CdHgAs4 (F222) by PBEsol+D3 -> density of electronic states g(E) within roughly 0.4 eV on either side of the Fermi level 0.127 states/eV per atom
BiAgCs2Cl6 (I4/m, No. 87), (100) slab, 15.1-Å-thick slab by DFT-HSE06 -> calculated E_g (direct) 3.050 eV
Ga3Co2Sr (Cmcm, No. 63), Co_i[0], 24-atom supercell, elemental reference states by r²SCAN+rVV10 -> formation energy E_f 2.25 eV
Ba2GeO2Te2 (P21/m, No. 11), V_Te[0] (site 1 of 2), 28-atom simulation cell by DFT-HSE06 -> calculated widest band gap in the vicinity of the Fermi level 2.020 eV, calculated HOMO-LUMO energy gap ΔE_HL 2.020 eV
delafossite CuYO2 (R-3m, No. 166), (10-10) slab, 6.1-Å-thick slab by DFT-HSE06 -> EA 4.55 eV
ZnNiLa2O6 (C2/m, No. 12), V_La[0], 40-atom simulation cell by HSEsol -> calculated HOMO-LUMO energy gap ΔE_HL 0.000 eV, maximum spin magnetic moment on a single atom 0.691 μ_B
Cu2CdGeTe4 (I-42m) by DFT-HSE06 (remark: doubtful) -> calculated widest band gap in the vicinity of the Fermi level 0.686 eV
Ni2Pt3Co (C2/m, No. 12), (100) slab, 19.4-Å-thick slab by DFT (LDA) -> density of electronic states g(E) within roughly 0.2 eV on either side of the Fermi level 1.474 states/eV per atom, spin polarization around the Fermi energy -59.54 %, maximum spin magnetic moment on a single atom 1.868 μ_B
V2BaF6 (P-31m, No. 162), (11-20) slab, 8.3-Å-thick slab by DFT-r2SCAN (remark: not the ground state) -> surface energy per unit area 0.71 J/m²
half-Heusler RuZrSb, (110) slab, 11.1-Å-thick slab by TM -> density of electronic states g(E) within roughly 0.2 eV on either side of the Fermi level 0.974 states/eV per atom
BiHgAs (R3m, No. 160), (11-20) slab, 8.0-Å-thick slab by HSE12s+SOC (remark: doubtful: this k-mesh is coarse for a metal) -> valence band maximum below the vacuum level 4.63 eV
Ir2Si (Pnma, No. 62), (001) slab, 3.8-Å-thick slab by DFT-PBEsol -> density of electronic states g(E) within roughly 0.2 eV on either side of the Fermi level 1.207 states/eV per atom
Ni2Co2GeSi3 (Fmm2, No. 42) by DFT-PBEsol -> mean atomic volume 11.5 Å3/atom
BiSr4Br5 (C2/m, No. 12) by PET-OMat-S (machine-learned potential) -> G_H 5.71 GPa, isotropic Young's modulus in the Voigt–Reuss–Hill (VRH) scheme 13.91 GPa, Poisson's ratio (Voigt–Reuss–Hill average) 0.219, polycrystalline P-wave velocity 2.016 km/s, polycrystalline transverse sound velocity 1.210 km/s, Debye temperature derived from elastic moduli 115.7 K
Pd6Ge2As (P-62m), (10-10) surface, 11.9 Å film by DFT-HSE06 -> WF 4.65 eV
SnMnNa2Se4 (I-4, No. 82), V_Na[0] (site 1 of 2), 32-atom supercell, elemental reference states by DFT-PBEsol -> formation energy E_f 2.03 eV